Computed values

According to HSE06, MgSc$_{2}$Hf (No. 123) has an elastic tensor component C$_{13}$ of 49.40 GPa, an elastic tensor component C$_{33}$ of 78.54 GPa, an elastic tensor component C$_{44}$ of 72.07 GPa, a polycrystalline Poisson's ratio ν (Hill average) of 0.232, a polycrystalline P-wave velocity of 4.757 km s⁻¹ and a transverse acoustic velocity v$_{T}$ in polycrystalline form of 2.810 km s⁻¹.